[r2SCAN+rVV10] ordered AlSb0.75As0.25 [P-43m], Zr atom occupying an Al lattice site, chemically ordered alloy: shortest Zr–As separation, defect charge +1 = 2.64 Å, Zr dopant offset from the lattice site at q = +1 = 0.13 Å, shortest Zr–As separation, defect charge 0 = 2.64 Å, Zr dopant offset from the lattice site at q = 0 = 0.19 Å
[PBE0-D3(BJ)/SMD//B3LYP-D4 with 12 explicit outer waters] reaction [Mn(CH2N5)(H2O)5]⁺(aq) ⇌ [Mn(CH2N5)(OH)(H2O)4](aq) + H⁺(aq), ligand, in any protonation state: 5-aminotetrazolate (remark: the same calculation in ωB97M-V/SMD missed its lab check; the method's mean absolute error on like measurements is 2.2 log units): pKa (25 °C) = 7.7
[rev-vdW-DF2] reaction CN* → C* + N* on Ir(211) precovered with 3.7 CHC per nm², 1.09 nm² of surface per periodic cell (remark: this method missed its lab check on clean surfaces' barriers; the barrier may be far too high, as the path may not begin at the reactant's lowest pose; the layer rearranges into a higher form than its reference, and a lower one may exist; the search may have missed a lower arrangement of the layer): barrier height from the adsorbed reactant to the transition state = 2.06 eV, activation barrier for the back reaction starting from separately adsorbed products = 1.48 eV, ΔΔE_TS (covered − clean, each vs. gas phase) = 1.38 eV
[RPBE on r2SCAN geometries] TaB2 [P6/mmm], Pd on B's site (remark: not checked against measurements): solution energy of Pd relative to bulk Pd and bulk B = 1.91 eV
[DD-PBE0 on HSE06 geometries] GaN (gallium mononitride), pair made of F at an interstitial site and a Mn atom occupying a Ga lattice site, charge -1, spin 2, about Cs symmetry, nucleus: Ga with 4 N at 1.94 to 1.95 Å, 3.19 Å from the atom with the most spin, mean of 2 alike (remark: the isotropic part lacks core polarization): ⁶⁹Ga isotropic hyperfine coupling = 17.3 MHz, axial hyperfine coupling constant b of ⁶⁹Ga (with A∥ = a + 2b) = 1.08 MHz
[r2SCAN+rVV10] Ge(111) with a monolayer of H (one on each outermost Ge atom), etch step (*Ge)GeH2F → *GeH + GeHF(g) (GeHF leaving), computational cell spanning 1.25 nm² in the surface plane (remark: its k-points omit Γ, so the gap may be too wide): slab valence band maximum (VBM) including surface states, relative to vacuum, before reaction = -4.82 eV, LUMO level of the slab before the etch step (E_vac = 0) = -3.33 eV, highest occupied energy level of the slab relative to vacuum after the reaction step and removal of any gaseous product = -4.69 eV
[detailed balance with unit sticking on RPBE//rev-vdW-DF2] cyclo[C(CO)CHCHCHCH](ads) on Pt(111) (remark: the same calculation in rev-vdW-DF2 missed its lab check on binding energies): log10 of the desorption rate constant in s⁻¹ at 200 °C = 4.7, log10 of the desorption rate constant in s⁻¹ at 300 °C = 7.3, log10 of the desorption rate constant in s⁻¹ at 400 °C = 9.1
[HSE06 ΔSCF on r2SCAN+rVV10 geometries] amorphous HfO2 surface with F at an areal density of 6.7 atoms/nm², surface Hf atom (bonded to 5 O and F, and to C of the adsorbate; 3.3 Å below the adsorbate-free surface's top heavy atom) beside intact adsorbed InMe3, adsorbed at an areal density of 0.84/nm² (remark: its lab check passed, but had no case like this; one small patch, and a learned potential made the glass; the surface is metastable, as it has a lower form; less sure for a transition metal in a compound): ΔEB(Hf 4f7/2) relative to the substrate line = 0.78 eV
[LC-ωPBE-D3(BJ)/SMD//B3LYP-D4] aqueous cleavage of the Ge-H bond of GeH2(GeH3)-H (a cluster model of germanium) by acid hydrolysis with H3O⁺, direct mechanism with no adduct intermediate, 3 additional explicit waters, etchant concentration 1 mol/L (remark: this method missed its lab check; the change with temperature is unreliable; ωB97M-V's barriers for Ge and SiGe are far above those from measured etch rates): decadic logarithm of the Eyring–Polanyi rate per bond in s⁻¹ at 80 °C with etchant at 1 mol dm⁻³ = -10.6, decadic logarithm of the Eyring–Polanyi rate per bond in s⁻¹ at 160 °C with etchant at 1 mol dm⁻³ = -7.9
[r2SCAN on HSE06 geometries] InP (indium monophosphide), pair made of a C atom occupying a P lattice site and a C atom occupying a P lattice site, charge +1, spin 1/2, about Cs symmetry, nucleus: C with 1 C at 1.26 Å and 1 In at 2.35 Å, part of the defect, 4.14 Å from the atom with the most spin (remark: this charge is never the stable one): site spin magnetisation (Voronoi-cell integration) = -0.002 electrons
[PBEsol] hydroxylated α-Al2O3(0001) with a bridging OH density of 15.3 nm⁻², band of the bend of OH bonded to two Al (the higher in wavenumber of 2 such; 5 modes per cell) at the reacting site before the step O-H* + Ru(EtCp)2 → O-Ru(EtCp)* + EtCpH, cell covering 1.4 square nanometres (remark: such values missed their lab check in r2SCAN+rVV10): ω_harm (intensity-weighted mean) = 910 1/cm
[RPBE//r2SCAN+rVV10] HfF4(-111), reaction HfH3* + F* + H2(g) → HfH4* + HF(g) at a top Hf atom (originally bonded to 6 F), simulation cell with a 1.78 nm² cross-section parallel to the surface (remark: not checked against measurements): reaction energy ΔE for taking up the ligand = 2.13 eV